Simulation summary

According to DFT-r2SCAN, Cs4HfGeCl12 (R-3m, no. 166) (remark: without LO-TO splitting) has an ω_max(Γ) of 325 1/cm.
At the DFT-r2SCAN level, InGaNAs (Cm, no. 8) shows an atomic volume of 19.0 A^3/atom.
At the PET-MAD-S 1.6 (machine-learned potential) level, RuCuAl4 (Cmmm, no. 65) (under biaxial strain of +2% in the (100) plane, other dimensions fixed) shows a total energy per atom referenced to zero strain of 9.524 meV/atom and an avg. in-plane stress (+ = tension) of 5.284 GPa.
At the DFT (LDA) level, W3MoSe4Te4 (Pm, no. 6) (+1.2% shear deformation between [001] and [010]) shows a calculated band gap Eg of 0.00 eV.